## RbKAuSb (Ama2)
r²SCAN+rVV10 results
per-atom electron population of the occupied Rb(4p) states: 6.0
centroid of the occupied Rb 4p PDOS (E_VBM = 0): -11.98 eV
per-atom electron population of the occupied K(3p) states: 6.0
centroid of the occupied K 3p PDOS (E_VBM = 0): -14.88 eV
per-atom electron population of the occupied Au(5d) states: 9.8
centroid of the occupied Au 5d PDOS (E_VBM = 0): -3.66 eV

## La2Pd5Sb3 (Cmc21)
r²SCAN results
per-atom electron population of the occupied Sb(5s) states: 1.5
centre of gravity of the occupied Sb 5s states with respect to the Fermi energy: -9.98 eV
per-atom electron population of the occupied Sb(5p) states: 3.5
centre of gravity of the occupied Sb 5p states with respect to the Fermi energy: -3.34 eV

## americium disulfide (AmS2) (P21/c)
r²SCAN results
per-atom electron population of the occupied Am(6d) states: 1.9
per-atom electron population of the occupied Am(5f) states: 6.5
centre of gravity of the occupied Am 5f states with respect to the Fermi energy: -0.72 eV
per-atom electron population of the occupied S(3p) states: 4.3
centre of gravity of the occupied S 3p states with respect to the Fermi energy: -3.06 eV

## SrNi3Ga2 (P6/mmm)
r²SCAN results
per-atom electron population of the occupied Ni(3d) states: 8.9
centre of gravity of the occupied Ni 3d states with respect to the Fermi energy: -1.84 eV
per-atom electron population of the occupied Ga(4s) states: 1.3
centre of gravity of the occupied Ga 4s states with respect to the Fermi energy: -6.91 eV
per-atom electron population of the occupied Ga(4p) states: 2.5
centre of gravity of the occupied Ga 4p states with respect to the Fermi energy: -3.24 eV

## LaMgRuIn3 (Pmma)
r²SCAN results
per-atom electron population of the occupied La(5d) states: 2.2
centre of gravity of the occupied La 5d states with respect to the Fermi energy: -2.29 eV
per-atom electron population of the occupied La(4f) states: 0.2
centre of gravity of the occupied La 4f states with respect to the Fermi energy: -1.34 eV
per-atom electron population of the occupied Ru(4d) states: 7.6
centre of gravity of the occupied Ru 4d states with respect to the Fermi energy: -1.87 eV

## Ta4WGeB2 (I4/mcm)
r²SCAN results
per-atom electron population of the occupied Ta(5d) states: 4.0
centre of gravity of the occupied Ta 5d states with respect to the Fermi energy: -3.06 eV
per-atom electron population of the occupied W(5d) states: 4.9
centre of gravity of the occupied W 5d states with respect to the Fermi energy: -3.33 eV
per-atom electron population of the occupied Ge(4s) states: 1.2
centre of gravity of the occupied Ge 4s states with respect to the Fermi energy: -10.41 eV

## C7H5O2Cl (P21)
r²SCAN+rVV10 results
per-atom electron population of the occupied Cl(3p) states: 5.1
centroid of the occupied Cl 3p PDOS (E_VBM = 0): -3.19 eV

## Sr2BiSbO6 (P21/c)
r²SCAN results
per-atom electron population of the occupied Sb(5p) states: 1.1
centroid of the occupied Sb 5p PDOS (E_VBM = 0): -4.91 eV
per-atom electron population of the occupied O(2p) states: 5.2
centroid of the occupied O 2p PDOS (E_VBM = 0): -2.65 eV

## Zr6Tl2H (Fm-3m)
r²SCAN results
per-atom electron population of the occupied H(1s) states: 1.1
centre of gravity of the occupied H 1s states with respect to the Fermi energy: -6.42 eV

## Tutton salt K2Zn(SeO4)2·6H2O
r²SCAN results
per-atom electron population of the occupied K(3p) states: 6.0
centroid of the occupied K 3p PDOS (E_VBM = 0): -10.89 eV
per-atom electron population of the occupied Zn(3d) states: 10
centroid of the occupied Zn 3d PDOS (E_VBM = 0): -3.20 eV
per-atom electron population of the occupied H(1s) states: 0.4
centroid of the occupied H 1s PDOS (E_VBM = 0): -6.63 eV

## ScMgPd4Sn2 (R-3m)
r²SCAN results
per-atom electron population of the occupied Sn(5p) states: 3.1
centre of gravity of the occupied Sn 5p states with respect to the Fermi energy: -3.56 eV

## Sc5AsS5 (C2/m)
r²SCAN results
per-atom electron population of the occupied Sc(3d) states: 1.8
per-atom electron population of the occupied As(4s) states: 1.5
centre of gravity of the occupied As 4s states with respect to the Fermi energy: -11.80 eV
per-atom electron population of the occupied As(4p) states: 4.1
centre of gravity of the occupied As 4p states with respect to the Fermi energy: -3.55 eV
per-atom electron population of the occupied S(3p) states: 4.8